First-principles data

At the r²SCAN with a full core hole level, an O atom (neighbours Ga at 1.81 Å (which has 4 O), Zn at 1.93 Å (4 O), In at 2.12 Å (6 O)) in a-InGaZnO (In:Ga:Zn = 2:1:1) (lower-energy rearrangement of defect-free quenched sample 4, with a broadening of 1 eV, photon energies calibrated to the peak measured for ZnO) (remark: such values missed their lab check; a learned potential made the glass) shows an oxygen K-edge XAS onset (0.25 Mb cross-section threshold) of 531.93 eV, a center of mass of the O K-edge XAS spectrum between 528 and 548 eV of 538.43 eV, a position of the 1st of 2 absorption peaks at the O K edge of 534.2 eV and an O K-edge absorption peak energy (2nd of 2 peaks) of 543.3 eV.
According to r²SCAN with a full core hole, an O atom (neighbours Ga at 1.84 Å (which has 4 O), Zn at 1.91 Å (4 O), In at 2.12 Å (5 O)) in amorphous In-Ga-Zn oxide (In:Ga:Zn = 1:1:2) (defect-free, quenched sample 3, 1 eV broadening, energy scale calibrated to ZnO's measured peak) (remark: such values missed their lab check; a learned potential made the glass) has an oxygen K-edge XAS onset (0.25 Mb cross-section threshold) of 532.15 eV, a center of mass of the O K-edge XAS spectrum between 528 and 548 eV of 538.66 eV, a position of the 1st of 2 absorption peaks at the O K edge of 533.7 eV and an O K-edge absorption peak energy (2nd of 2 peaks) of 537.7 eV.
According to LAK with a full core hole on r²SCAN geometries, an O atom (neighbours Ga at 1.83 Å (which has 4 O), Zn at 2.02 Å (5 O), In at 2.06 Å (5 O)) in glassy InGaZnO4 (quenched, defect-free, sample ID 5, 1 eV broadening applied, energy calibrant: measured ZnO peak) (remark: such values missed their lab check; a learned potential made the glass) has an oxygen K-edge XAS onset (0.25 Mb cross-section threshold) of 531.53 eV, a center of mass of the O K-edge XAS spectrum between 528 and 548 eV of 538.36 eV, a position of the 1st of 3 absorption peaks at the O K edge of 533.3 eV, an O K-edge absorption peak energy (2nd of 3 peaks) of 535.3 eV and an O K-edge XAS peak energy E_peak (3rd of 3) of 538.0 eV.
According to LAK with a full core hole on r²SCAN geometries, an O atom (neighbours Zn at 1.91 Å (which has 4 O), Zn at 2.05 Å (5 O), In at 2.13 Å (6 O)) in a-InGaZnO (In:Ga:Zn = 4:2:3) (quenched, defect-free, sample ID 4, 1 eV broadening applied, energy calibrant: measured ZnO peak) (remark: such values missed their lab check; a learned potential made the glass) has an oxygen K-edge XAS onset (0.25 Mb cross-section threshold) of 531.19 eV, a center of mass of the O K-edge XAS spectrum between 528 and 548 eV of 538.45 eV and a photon energy at the only peak of the oxygen K-edge X-ray absorption spectrum of 533.7 eV.
According to r²SCAN with half a core hole, an O atom (neighbours Ga at 1.87 Å (which has 4 O), Ga at 1.97 Å (4 O), Zn at 2.05 Å (6 O), Zn at 2.06 Å (4 O)) in a-InGaZnO (In:Ga:Zn = 2:1:2) (quenched, defect-free, sample ID 3, 1 eV broadening applied, energy calibrant: measured ZnO peak) (remark: such values missed their lab check; a learned potential made the glass) has an oxygen K-edge XAS onset (0.25 Mb cross-section threshold) of 533.51 eV, a center of mass of the O K-edge XAS spectrum between 528 and 548 eV of 539.08 eV, a position of the 1st of 3 absorption peaks at the O K edge of 535.8 eV, an O K-edge absorption peak energy (2nd of 3 peaks) of 538.7 eV and an O K-edge XAS peak energy E_peak (3rd of 3) of 545.8 eV.
According to r²SCAN with a full core hole, an O atom (neighbours In at 2.19 Å (which has 6 O), In at 2.20 Å (5 O), In at 2.25 Å (6 O)) in a-InGaZnO (In:Ga:Zn = 10:1:1) (quenched, defect-free, sample ID 4, 1 eV broadening applied, energy calibrant: measured ZnO peak) (remark: such values missed their lab check; a learned potential made the glass) has an oxygen K-edge XAS onset (0.25 Mb cross-section threshold) of 531.06 eV, a center of mass of the O K-edge XAS spectrum between 528 and 548 eV of 537.91 eV, a position of the 1st of 2 absorption peaks at the O K edge of 532.8 eV and an O K-edge absorption peak energy (2nd of 2 peaks) of 536.1 eV.
At the r²SCAN with half a core hole level, an O atom (neighbours Ga at 1.88 Å (which has 4 O), In at 2.22 Å (6 O), Zn at 2.28 Å (5 O), In at 2.35 Å (6 O)) in a-InGaZnO (In:Ga:Zn = 4:1:1) (quenched, defect-free, sample ID 3, 1 eV broadening applied, energy calibrant: measured ZnO peak) (remark: such values missed their lab check; a learned potential made the glass) shows an oxygen K-edge XAS onset (0.25 Mb cross-section threshold) of 531.69 eV, a center of mass of the O K-edge XAS spectrum between 528 and 548 eV of 538.09 eV, a position of the 1st of 3 absorption peaks at the O K edge of 534.2 eV, an O K-edge absorption peak energy (2nd of 3 peaks) of 537.0 eV and an O K-edge XAS peak energy E_peak (3rd of 3) of 542.0 eV.
According to r²SCAN with half a core hole, the mean spectrum of 8 random O atoms in a-InGaZnO (In:Ga:Zn = 5:1:3) (quenched, defect-free, sample ID 3, 1 eV broadening applied, energy calibrant: measured ZnO peak) (remark: such values missed their lab check; a learned potential made the glass) has an oxygen K-edge XAS onset (0.25 Mb cross-section threshold) of 531.58 eV, a center of mass of the O K-edge XAS spectrum between 528 and 548 eV of 538.78 eV, a position of the 1st of 2 absorption peaks at the O K edge of 533.7 eV and an O K-edge absorption peak energy (2nd of 2 peaks) of 539.3 eV.
According to r²SCAN with a full core hole, an O atom (of a hydroxyl; neighbours In at 2.20 Å (which has 6 O), In at 2.23 Å (6 O), In at 2.27 Å (5 O); H at 0.999 Å; 1.0 Å from the defect) at interstitial H (charge +1; as a hydroxyl; nearest metals In at 2.6 Å, In at 2.6 Å, In at 2.7 Å, Ga at 2.8 Å and Ga at 2.9 Å) in a-InGaZnO (In:Ga:Zn = 3:1:2) (broadened by 1 eV, energy scale aligned to the experimental peak of ZnO) (remark: such values missed their lab check; a learned potential made the glass) has an oxygen K-edge XAS onset (0.25 Mb cross-section threshold) of 533.35 eV, a center of mass of the O K-edge XAS spectrum between 528 and 548 eV of 539.37 eV, a position of the 1st of 2 absorption peaks at the O K edge of 534.8 eV and an O K-edge absorption peak energy (2nd of 2 peaks) of 539.3 eV.
At the LAK with a full core hole on r²SCAN geometries level, an O atom (neighbours Ga at 1.86 Å (which has 4 O), Ga at 1.91 Å (4 O), Zn at 2.06 Å (4 O)) in a-InGaZnO (In:Ga:Zn = 1:1:4) (quenched, defect-free, sample ID 3, 1 eV broadening applied, energy calibrant: measured ZnO peak) (remark: such values missed their lab check; a learned potential made the glass) shows an oxygen K-edge XAS onset (0.25 Mb cross-section threshold) of 532.75 eV, a center of mass of the O K-edge XAS spectrum between 528 and 548 eV of 538.27 eV, a position of the 1st of 2 absorption peaks at the O K edge of 534.7 eV and an O K-edge absorption peak energy (2nd of 2 peaks) of 537.1 eV.
According to r²SCAN with half a core hole, an O atom (neighbours Ga at 1.83 Å (which has 4 O), Ga at 1.91 Å (5 O), Ga at 1.94 Å (5 O)) in glassy Ga2O3 (quenched, defect-free, sample ID 3, 1 eV broadening applied, energy calibrant: measured ZnO peak) (remark: such values missed their lab check; a learned potential made the glass) has an oxygen K-edge XAS onset (0.25 Mb cross-section threshold) of 532.72 eV, a center of mass of the O K-edge XAS spectrum between 528 and 548 eV of 539.57 eV, a position of the 1st of 3 absorption peaks at the O K edge of 534.5 eV, an O K-edge absorption peak energy (2nd of 3 peaks) of 538.7 eV and an O K-edge XAS peak energy E_peak (3rd of 3) of 542.1 eV.
At the r²SCAN with a full core hole level, an O atom (neighbours Ga at 1.88 Å (which has 4 O), Zn at 2.01 Å (4 O), In at 2.16 Å (5 O), In at 2.49 Å (7 O)) in a-InGaZnO (In:Ga:Zn = 1:2:1) (quenched, defect-free, sample ID 2, 1 eV broadening applied, energy calibrant: measured ZnO peak) (remark: such values missed their lab check; a learned potential made the glass) shows an oxygen K-edge XAS onset (0.25 Mb cross-section threshold) of 532.38 eV, a center of mass of the O K-edge XAS spectrum between 528 and 548 eV of 538.12 eV, a position of the 1st of 2 absorption peaks at the O K edge of 535.0 eV and an O K-edge absorption peak energy (2nd of 2 peaks) of 543.7 eV.
According to r²SCAN with half a core hole, an O atom (neighbours Ga at 1.91 Å (which has 5 O), Zn at 1.94 Å (4 O), In at 2.02 Å (5 O)) in a-InGaZnO (In:Ga:Zn = 1:3:2) (quenched, defect-free, sample ID 1, 1 eV broadening applied, energy calibrant: measured ZnO peak) (remark: such values missed their lab check; a learned potential made the glass) has an oxygen K-edge XAS onset (0.25 Mb cross-section threshold) of 531.02 eV, a center of mass of the O K-edge XAS spectrum between 528 and 548 eV of 539.03 eV, a position of the 1st of 2 absorption peaks at the O K edge of 534.9 eV and an O K-edge absorption peak energy (2nd of 2 peaks) of 540.2 eV.
According to LAK with a full core hole on r²SCAN geometries, an O atom (neighbours Ga at 1.90 Å (which has 3 O), Ga at 1.90 Å (4 O), Zn at 2.01 Å (4 O); 2.37 Å from the defect) at an O vacancy (charge 0; the missing O was bonded to 1 Ga and 3 Zn; nearest metals Zn at 2.1 Å, Zn at 2.1 Å, Zn at 2.5 Å, Ga at 2.6 Å and Ga at 3.1 Å) in a-InGaZnO (In:Ga:Zn = 1:3:6) (broadened by 1 eV, energy scale aligned to the experimental peak of ZnO) (remark: such values missed their lab check; a learned potential made the glass) has an oxygen K-edge XAS onset (0.25 Mb cross-section threshold) of 532.28 eV, a center of mass of the O K-edge XAS spectrum between 528 and 548 eV of 538.42 eV, a position of the 1st of 3 absorption peaks at the O K edge of 535.2 eV, an O K-edge absorption peak energy (2nd of 3 peaks) of 541.6 eV and an O K-edge XAS peak energy E_peak (3rd of 3) of 544.0 eV.
At the LAK with a full core hole on r²SCAN geometries level, an O atom (neighbours In at 2.10 Å (which has 5 O), In at 2.25 Å (6 O), In at 2.25 Å (6 O), In at 2.30 Å (6 O)) in amorphous In2O3 (defect-free, quenched sample 1, 1 eV broadening, energy scale calibrated to ZnO's measured peak) (remark: such values missed their lab check; a learned potential made the glass) shows an oxygen K-edge XAS onset (0.25 Mb cross-section threshold) of 531.61 eV, a center of mass of the O K-edge XAS spectrum between 528 and 548 eV of 537.82 eV, a position of the 1st of 2 absorption peaks at the O K edge of 533.5 eV and an O K-edge absorption peak energy (2nd of 2 peaks) of 537.0 eV.
According to r²SCAN with half a core hole, an O atom (neighbours Zn at 1.92 Å (which has 4 O), Zn at 1.97 Å (5 O), Zn at 1.98 Å (5 O), In at 2.13 Å (6 O)) in a-InGaZnO (In:Ga:Zn = 3:1:1) (lower-energy rearrangement of defect-free quenched sample 3, with a broadening of 1 eV, photon energies calibrated to the peak measured for ZnO) (remark: such values missed their lab check; a learned potential made the glass) has an oxygen K-edge XAS onset (0.25 Mb cross-section threshold) of 532.25 eV, a center of mass of the O K-edge XAS spectrum between 528 and 548 eV of 538.89 eV, a position of the 1st of 2 absorption peaks at the O K edge of 535.4 eV and an O K-edge absorption peak energy (2nd of 2 peaks) of 539.2 eV.